Calculated properties

[r²SCAN] CaHfS3 (Pnma): formation energy = -2.0 eV per atom
[HSE] LiAuSe (Cmcm): formation energy = -0.7 eV per atom
[r²SCAN] BeSiP2 (P-4m2): formation energy = -0.4 eV per atom
[r²SCAN+rVV10] lithium metaphosphate (LiPO3) (P6_4): formation energy = -2.4 eV per atom; vs observed: LiPO3 (monoclinic, P2/c): formation enthalpy -1254.8 kJ/mol (298 K)
[r²SCAN] Ca2CoSi2O7 (P-42_1m): formation energy = -2.9 eV per atom
[HSE] Ag2Nb4O11 (Cmm2): formation energy = -2.3 eV per atom
[r²SCAN+rVV10] NaCu3P (P4/nmm), spin-paired calculation: formation energy = -0.2 eV per atom
[r²SCAN+rVV10] MgAl4O7 (R-3): formation energy = -3.1 eV per atom